Calculated properties

Formula & Space group & Theory & Remark & CsHgF3–CsCdF3 mixing energy (Pm-3m endmembers as reference) [meV/atom] \\
\hline
cesium cadmium mercury fluoride Cs2CdHgF6 & Fm-3m & DFT-LDA & doubtful: it includes the strain energy of another functional's geometry & 1.413 \\